Formula & Symmetry & Functional & Result & experiment \\
\hline
BaLa$_{2}$FeO$_{5}$ & I4/mcm & GGA-PBE & crystal density 6.51 g/cm3; E$_{coh}$ 6.10 eV per atom; electronic DOS g(E$_{F}$) 0.28 per eV per atom & - \\
Cr3GeO6 & P312 & r2SCAN+U & crystal density 4.88 g/cm3; decomposition energy (negative if stable) 56 meV atom⁻¹ & - \\
NaC$_{7}$ & P2/m & r2SCAN+rVV10 & crystal density 2.12 g/cm3; decomposition energy (negative if stable) 37 meV atom⁻¹; E$_{coh}$ 6.85 eV per atom; electronic DOS g(E$_{F}$) 0.22 per eV per atom & - \\
BeGaAsTe & R3m & r2SCAN+rVV10 & crystal density 5.19 g/cm3; decomposition energy (negative if stable) 14 meV atom⁻¹; E$_{coh}$ 3.56 eV per atom & - \\
Cs$_{2}$MnBr$_{5}$ & P4/mmm & r²SCAN & crystal density 3.86 g/cm3; decomposition energy (negative if stable) 4 meV atom⁻¹; E$_{coh}$ 2.97 eV per atom & - \\
Ba2AcNbO6 & Imm2 & r²SCAN & crystal density 6.63 g/cm3; E$_{coh}$ 6.29 eV per atom & - \\
YScF$_{6}$ & P$\bar{1}$ & r²SCAN & crystal density 4.24 g/cm3; E$_{coh}$ 5.99 eV per atom & - \\
CaCdI$_{4}$ & Cm & r2SCAN+rVV10 & crystal density 3.86 g/cm3; decomposition energy (negative if stable) 52 meV atom⁻¹; E$_{coh}$ 2.79 eV per atom & - \\
LaInO$_{3}$ & Cmcm & r²SCAN & crystal density 7.26 g/cm3; decomposition energy (negative if stable) 70 meV atom⁻¹; E$_{coh}$ 5.70 eV per atom & - \\
Ag2S3O10 & C2 & r2SCAN+rVV10 & crystal density 3.91 g/cm3; decomposition energy (negative if stable) 50 meV atom⁻¹; E$_{coh}$ 4.02 eV per atom & - \\
CaUTe$_{2}$ & P4/mmm & GGA-PBE & crystal density 7.91 g/cm3; E$_{coh}$ 4.10 eV per atom; electronic DOS g(E$_{F}$) 1.857 per eV per atom & - \\
MgTi$_{2}$O$_{4}$ & P$\bar{4}$m2 & GGA-PBE & crystal density 3.96 g/cm3; decomposition energy (negative if stable) 4 meV atom⁻¹; E$_{coh}$ 6.33 eV per atom; electronic DOS g(E$_{F}$) 0.37 per eV per atom & MgTi2O4 (spinel, Fd-3m): density 4.05 g/cm³ (pycnometry) \\
Fr$_{2}$Rb$_{2}$V$_{3}$F$_{10}$ & I4/mmm & r2SCAN+U & crystal density 5.53 g/cm3; decomposition energy (negative if stable) 3 meV atom⁻¹ & - \\
LaCr$_{3}$O$_{6}$ & C2/m & r2SCAN+U & crystal density 5.10 g/cm3; decomposition energy (negative if stable) 49 meV atom⁻¹ & - \\
LiAl(SO$_{4}$)$_{2}$ & C2 & r²SCAN & crystal density 2.16 g/cm3; decomposition energy (negative if stable) 58 meV atom⁻¹; E$_{coh}$ 4.78 eV per atom & - \\
V$_{2}$O$_{2}$F & I4/mmm & r2SCAN+rVV10 & crystal density 4.86 g/cm3; E$_{coh}$ 6.01 eV per atom; electronic DOS g(E$_{F}$) 0.339 per eV per atom & - \\
Cu3MnSe2S2 & Cmm2 & r²SCAN & crystal density 4.66 g/cm3; decomposition energy (negative if stable) 45 meV atom⁻¹; E$_{coh}$ 3.65 eV per atom & - \\
LuZrAs & I4/mmm & r²SCAN & crystal density 8.97 g/cm3; decomposition energy (negative if stable) 78 meV atom⁻¹; E$_{coh}$ 5.35 eV per atom; electronic DOS g(E$_{F}$) 0.85 per eV per atom & - \\
Li$_{2}$CoSiO$_{4}$ & I$\bar{4}$2m & r2SCAN+U & crystal density 3.39 g/cm3; decomposition energy (negative if stable) 22 meV atom⁻¹ & - \\
CaMg$_{3}$Se$_{4}$ & P3m1 & r²SCAN & crystal density 3.33 g/cm3; decomposition energy (negative if stable) 73 meV atom⁻¹; E$_{coh}$ 3.78 eV per atom & - \\
Hf(TeO$_{3}$)$_{2}$ & P2$_{1}$/c & GGA-PBE & crystal density 4.52 g/cm3; decomposition energy (negative if stable) 16 meV atom⁻¹; E$_{coh}$ 5.15 eV per atom & - \\
AgAu & R-3m & r²SCAN & crystal density 14.56 g/cm3; decomposition energy (negative if stable) 20 meV atom⁻¹; E$_{coh}$ 3.20 eV per atom; electronic DOS g(E$_{F}$) 0.26 per eV per atom & - \\
Ba$_{6}$Dy$_{3}$GaO$_{12}$ & P2/c & HSE06 & crystal density 7.03 g/cm3; decomposition energy (negative if stable) 45 meV atom⁻¹ & - \\
Na$_{2}$WTcO$_{6}$ & P2$_{1}$/c & r2SCAN+rVV10 & crystal density 6.34 g/cm3; decomposition energy (negative if stable) 8 meV atom⁻¹; E$_{coh}$ 5.60 eV per atom & - \\
ScPd$_{6}$Be & P4/mmm & r²SCAN & crystal density 9.81 g/cm3; decomposition energy (negative if stable) 131 meV atom⁻¹; E$_{coh}$ 4.55 eV per atom; electronic DOS g(E$_{F}$) 0.93 per eV per atom & - \\
Na$_{6}$CdSn$_{2}$ & P$\bar{6}$2m & r²SCAN & crystal density 3.25 g/cm3; E$_{coh}$ 1.69 eV per atom; electronic DOS g(E$_{F}$) 0.50 per eV per atom & - \\
MgMn$_{4}$BeAs$_{4}$ & P$\bar{4}$m2 & r²SCAN & crystal density 4.64 g/cm3; decomposition energy (negative if stable) 55 meV atom⁻¹; E$_{coh}$ 3.41 eV per atom & - \\
Li$_{2}$HgO$_{2}$ & I4/mmm & r²SCAN & crystal density 7.09 g/cm3; E$_{coh}$ 3.22 eV per atom & - \\
NbBeSi & Pnma & r²SCAN & crystal density 5.71 g/cm3; E$_{coh}$ 5.46 eV per atom; electronic DOS g(E$_{F}$) 0.35 per eV per atom & - \\
BaCu2H & P3m1 & r²SCAN & crystal density 5.65 g/cm3; E$_{coh}$ 3.09 eV per atom; electronic DOS g(E$_{F}$) 0.225 per eV per atom & - \\
NaSiB$_{3}$ & R$\bar{3}$m & r²SCAN & crystal density 2.35 g/cm3; decomposition energy (negative if stable) -65 meV atom⁻¹; E$_{coh}$ 5.02 eV per atom & - \\
Ni$_{2}$MnS$_{3}$ & P6$_{3}$/mmc & r2SCAN+rVV10 & crystal density 5.04 g/cm3; decomposition energy (negative if stable) -17 meV atom⁻¹; E$_{coh}$ 4.46 eV per atom & - \\